Simulation summary

otherwise H-passivated (110) surface of Si, band of the rock of GeH3 bonded to Ge (2 modes per cell) at the reacting site before the step GeH3* → GeH* + H2(g) (at two bonded surface atoms (Ge-GeH3 and Ge-H)), 1.3 nm² supercell | r2SCAN+rVV10 (remark: not checked against measurements; this method's intensities are noisy on Si and Ge, and weak ones by twofold or more) | infrared intensity (per cell, field normal to the surface) 1.5 km/mol
amorphous SiO$_{2}$ with 4.1 OH/nm², band of the Si-O stretch of OH bonded to Si (mixed with the motion of the slab's own bonds; bend of OH bonded to Si; the lower in wavenumber of 2 such; one mode per cell) at the reacting site after the step O-H* + SiH3(NiPr2) → O-SiH3* + HNiPr2, 1.5 nm² supercell | PBEsol (remark: not checked against measurements; one small patch, and a learned potential made the glass; the product may have lower forms; rough, from few k-points) | infrared intensity (per cell, summed over both in-plane directions) 89 km/mol